First-principles data

| compound | case | method | remark | shortest bond from adsorbate C to surface Rh [Å] | C-C bond length within the adsorbate [Å] | C-H bond length within the adsorbate [Å] |
|---|---|---|---|---|---|---|
| CCHC adsorbed on Rh(111) precovered with 6.0 N per nm² | 1.01 nm² cell | rev-vdW-DF2 | the layer has a lower arrangement that the search missed | 1.94 | 1.44 | 1.09 |